The (11-20) surface of CdInAlO4 [R3m] (6.7 Å film) was studied in HSE, where its conduction band minimum below the vacuum level equals 4.40 eV.
Within GGA-PBE, Cd replacing Ga (next to 3 As and 1 P) in CuPt-ordered Ga2PAs (1/14 substitution) is found to have a unit-cell edge length a of 3.983 Å, a cell length c of 19.72 Å, an average distance from the impurity site to the 4 nearest atoms of 2.576 Å and a relative change in volume per atom of 1.396 %.
Within GGA-PBEsol, Si replacing Sb (next to 4 Cu and 8 Ni) in tetragonal Ni3Cu3Sb2 [P-4m2] (25% Si-doped) is found to have a unit-cell edge length a of 3.701 Å, a cell length c of 7.384 Å, an average distance from the impurity site to the 12 nearest atoms of 2.543 Å and a relative change in volume per atom of -4.013 %.
orthorhombic Pb2TiSnO6 [Amm2] was studied in GGA-PBE (remark: doubtful), where its frequency of the lowest Γ-point optical mode (negative values denote imaginary frequencies) equals 35.06 cm^-1.